orthorhombic GeNb3C3Sn (Pmm2) was studied in DFT-LDA, where its average DOS within approximately ±0.2 eV of the Fermi level equals 0.401 states/eV per atom.

monoclinic ordered PbS0.25Se0.25Te0.5 (Pm) was studied in r2SCAN meta-GGA, where its formation energy from the elements equals -0.5 eV atom⁻¹.

tetragonal MoSiC2 (P-4m2) was studied in PBE+SOC, where its average DOS within approximately ±0.2 eV of the Fermi level equals 0.691 states/eV per atom and its average Fermi velocity equals 3.728 10⁵ m/s.

B1 strontium monoselenide was studied in GGA-PBE (remark: without LO-TO splitting), where its highest optical phonon frequency at Γ equals 128 cm^-1. In experiments on SrSe (Fm-3m), the zone-centre TO phonon is 141 cm⁻¹.

Within EAM (force field), L10 FeNi (P4/mmm) (under biaxial strain of -1% in the (001) plane) is found to have an energy relative to the unstrained structure of 1.212 meV/atom and an average in-plane stress (tensile positive) of -1.955 GPa.

HfZr2VO8 (Amm2) was studied in r²SCAN+rVV10 (remark: doubtful: it includes the strain energy of another functional's geometry), where its formation energy from the elements equals -3.5 eV atom⁻¹.

Within GGA-PBEsol, La3YAl4O12 (Im-3m) is found to have a volume of 11 Å^3/atom.

Within AM05, orthorhombic CoCu3 (Cmmm) is found to have a net magnetic moment μ of 0.4 μB/atom.